Formula	Space group	Functional	Remark	Bulk modulus B [GPa]
Mo2Pd3	I4/mmm	MEAM (force field)	doubtful: it relaxed to a cell whose proportions differ from the given one's by over 8%	233
Sr2Pb4I11Br	Pm, No. 6	r2SCAN+rVV10	-	13
IrCo9	P-6m2	SevenNet-0 (machine-learned potential)	-	197
LaY2In3	P4/mmm	DFT (PBEsol)	-	61
Y3Ru2Zn	P4/mmm	DFT (PBEsol)	-	94
BaSr3Se3Te	Immm, No. 71	PET-OMAD-S (machine-learned potential)	-	39
La3IrNi2Sn3	P-62m	DFT (PBEsol)	-	99
BaMgAg2In	I-4m2	DFT (PBEsol)	-	48
Ba4MgCd3	Im-3m, No. 229	PET-OMat-S (machine-learned potential)	-	18
CoNi2	I41/amd	MEAM (force field)	-	197
Zr3IrGa5	P-62m, No. 189	PET-OMat-S (machine-learned potential)	-	118
MnPd2Pt2Zn3	Pmmm, No. 47	DFT (PBEsol)	-	182